First-principles data

formula & system & method & remark & result \\
\hline
(OH + H)/Si(100)-(2×1) (one pair per dimer, all OH on one side of the row) & Ta atom (bonded to 5 Cl, and to O of the surface) of intact adsorbed TaCl5, adsorption density 0.85 nm⁻² & r2SCAN ΔSCF on r2SCAN+rVV10 geometries & its lab check passed, but had no case like this; its calibration, in a metal, may not carry over; less sure, as electrons probably drifted into a level that the hole pulls down; less sure for a transition metal in a compound & Ta 4f7/2 binding energy (referenced to the vacuum level of the adsorbate-free surface, calibrated to one measured line) 31.02 eV \\
clean, distorted cubic TaN(100) surface & surface Ta atom (bonded to 5 N, and to S of the adsorbate; 0.6 Å below the adsorbate-free surface's top heavy atom) beside intact adsorbed EtSH, adsorption density 0.65 nm⁻² & r2SCAN ΔSCF on r2SCAN+rVV10 geometries & its lab check passed, but had no case like this; the thin slab distorts; the surface is metastable, as it has a lower form; the slab is probably too thin, so it may be 0.4 eV off; its calibration, in a metal, may not carry over & Ta 4f7/2 XPS peak position on a Fermi-referenced binding-energy scale calibrated with one measured line 23.89 eV \\